KGeTe3 (space group P-1), (001) surface, 19.6 Å film; LDA; computed smallest direct gap: 0.326 eV
AlNaSe2(100) (space group I4/mcm), 3.8 Å film; r²SCAN+D3(BJ)-ATM; computed smallest direct gap: 3.638 eV
F2KNO(100) (space group Pnma), 3.4 Å film; HSE06; computed smallest direct gap: 5.520 eV
AlInS2(100) (space group C2), 20.0 Å film; HSEsol; computed smallest direct gap: 1.600 eV